compound; space group; system; functional; remark; result
Sb₂AsS₂; C2/m; N incorporated on the S sublattice, Wyckoff 4i, at 0.4 0 0.07 in direct coordinates; r²SCAN+rVV10 with HSE06 band edges; -; "(0/-) thermodynamic transition level above the valence band edge 0.00 eV; (0/-) thermodynamic transition level below the conduction band edge 0.64 eV"
brownmillerite barium indium oxide; -; native In interstitial; DD-RSH-CAM; -; "(3+/+) thermodynamic transition level above the valence band edge 2.59 eV; (3+/+) thermodynamic transition level below the conduction band edge 0.68 eV"
stannite Cu₂ZnSiTe₄; -; neutral Cu vacancy, Cu-rich chemical potentials; r²SCAN+rVV10; -; E_form 0.03 eV
magnesium monoxide; Fm3̄m; Na incorporated on the Mg sublattice adjacent to Al incorporated on the Mg sublattice; PBE0; -; complex binding energy for Al_Mg⁺ + Na_Mg⁻ ⇌ (Al_Mg-Na_Mg)⁰ (> 0 is attractive) 0.41 eV
hafnium zirconate; Cmmm; native Zr interstitial; HSE06 hybrid DFT; further charges may be stable; "(4+/3+) thermodynamic transition level above the valence band edge 3.64 eV; (4+/3+) thermodynamic transition level below the conduction band edge 1.67 eV; (3+/2+) thermodynamic transition level above the valence band edge 3.67 eV; (3+/2+) thermodynamic transition level below the conduction band edge 1.63 eV; (2+/0) thermodynamic transition level above the valence band edge 4.48 eV; (2+/0) thermodynamic transition level below the conduction band edge 0.82 eV"
Al₂GeTe (101); I4̄2d; top layer half a plane of Al, then Te, from the bulk band edges; r²SCAN+rVV10; -; electron affinity (EA) 3.63 eV
α-trilithium hexahydroaluminate (011̄2); -; top layer LiH₂, then Li, from the bulk band edges; r2SCAN meta-GGA; -; IP 5.10 eV
La₆BiO₁₂; R3̄; single Bi ↔ La site swap, charge: 0; r2SCAN meta-GGA; -; close anti-site pair energy 1.40 eV
BN; F-43m; O migration by the vacancy mechanism, zinc-blende, on N's site, paired with a vacancy of N, charge +2; r2SCAN meta-GGA; The guest and the vacancy have formal charges of one sign, so they may repel, and be kept together only by the definition; "migration barrier in all three dimensions 6.93 eV; max. ETS over solute jumps 5.76 eV"
Mn2Al3; P4132; (111) surface, ending in half a plane of Al over 3 Al and 3 Mn; r2SCAN meta-GGA; -; site-projected magnetic moment of the outermost Mn atoms 3.46 μB
spinel Y₂MgSe₄; -; native Se interstitial; r²SCAN+rVV10 with HSE06 band edges; -; "ZPL position for electron capture by a center of charge +1 1.70 eV; structural relaxation energy after a defect of charge +1 captures an electron 0.40 eV; free-to-bound emission peak (radiative electron capture, initial q = +1) 1.30 eV; free-to-bound emission linewidth at 300 K (electron capture in charge state +1) 0.35 eV"
CuAsSe (100); Pbcn; top layer CuSe, then As; r2SCAN meta-GGA; -; "out-of-plane displacement of outer selenium atoms (positive away from the slab centre) 0.05 angstrom; out-of-plane displacement of outer copper atoms (positive away from the slab centre) -0.46 angstrom"
CsGdSiS₄ (011); P2₁2₁2₁; top layer half a plane of S, then half a plane of Gd, S, Si, half a plane of S and S, from the bulk band edges; r²SCAN+rVV10; -; IP 6.04 eV
WMoS₄; Amm2; F incorporated on the S sublattice, crystallographic site 4d, (x, y, z) = (0, 0.12, 0.33); r²SCAN+rVV10 with HSE06 band edges; -; "number of unpaired electrons in the +1 charge state 0.00; number of unpaired electrons in the 0 charge state 1; number of unpaired electrons in the -1 charge state 0.00"
TiNbO₄ (010); Cm; top layer O, then 2 O; r2SCAN meta-GGA; -; WF 4.30 eV
Ba₂InAlSe₅ (010); Cmc2₁; top layer Se, then Se and Al, from the bulk band edges; r²SCAN+rVV10; -; IP 6.03 eV
GeSb4S7; P21/m; Ni on Ge's site, in the growth that favours it most; r²SCAN+rVV10 with HSE06 band edges; further charges may be stable; defect formation energy at mid-gap 0.91 eV
MgHgS₂ (101̄0); P3m1; top layer MgS, then HgS, from the bulk band edges; r2SCAN meta-GGA; -; IP 5.87 eV
high-temperature monoclinic bismuth orthophosphate; -; Bi vacancy; HSE06 hybrid DFT; further charges may be stable; "(+/-) thermodynamic transition level above the valence band edge 1.01 eV; (+/-) thermodynamic transition level below the conduction band edge 4.28 eV; (-/3-) thermodynamic transition level above the valence band edge 1.58 eV; (-/3-) thermodynamic transition level below the conduction band edge 3.71 eV"
BiS2; C2/m; As on S's site, site 4i at 0.42 0 0.47, in the growth that favours it most; r²SCAN+rVV10 with HSE06 band edges; -; "defect formation energy ΔHD,q (q = +3, EF = EV) -0.10 eV; defect formation energy ΔHD,q (q = +2, EF = EV) 0.54 eV; defect formation energy ΔHD,q (q = +1, EF = EV) 0.85 eV; defect formation energy ΔHD,q (q = 0, EF = EV) 1.54 eV; defect formation energy ΔHD,q (q = -1, EF = EV) 1.91 eV"
monoclinic HfO2; P21/c; Sn on Hf's site next to interstitial N; r2SCAN meta-GGA; -; "metastable (4+/3+) thermodynamic transition level above the valence band edge -0.62 eV; metastable (-/2-) thermodynamic transition level above the valence band edge 3.59 eV; metastable (2-/3-) thermodynamic transition level above the valence band edge 2.39 eV"
LiNbO3-type zinc metagermanate; -; -; r2SCAN meta-GGA; -; V/N 9.5 Å3/atom
InAlSb₂; P4̄m2; C incorporated on the Sb sublattice, defect formation energy minimized over growth conditions; r²SCAN+rVV10 with HSE06 band edges; -; "defect formation energy ΔHD,q (q = 0, EF = EV) 2.75 eV; defect formation energy ΔHD,q (q = -1, EF = EV) 2.78 eV"
Y₂Co₃Si₅ (010); Ibam; top layer Si, then YCo; r2SCAN meta-GGA; -; WF 3.90 eV